First-principles data

crystal & case & theory & integrated Hirshfeld spin density on the methyl group & Cl Hirshfeld spin population \\
\hline
gaseous MoO2MeCl⁻ & doublet, anion of: chloro(methyl)dioxomolybdenum & ωB97X-D3(BJ) & 0.05 & 0.08 \\